Calculated properties

With HSE with spin-orbit coupling, exact exchange interpolated by composition, we obtain for Ga3InAs4 at −1.2% strain a height of the lowest X or L valley of 0.467 eV.